Simulation summary

IrMgP (Pnma, no. 62), Al on the Mg site, 1 in 8 / DFT-HSE06 (remark: doubtful: the cell isn't fully relaxed) / substitution energy 1.02 eV